First-principles data

formula  space group  system  functional  remark  result
WVS2Se2  P-6m2  neutral W vacancy, 24-atom cell, from the pure elements  DFT (LDA)  doubtful: it includes the strain energy of another functional's geometry  energy of formation 4.8 eV
InGaS₃  C2/m  (100) surface plane, film thickness 8.0 Å  DFT (LDA)  -  conduction band minimum below the vacuum level 5.4 eV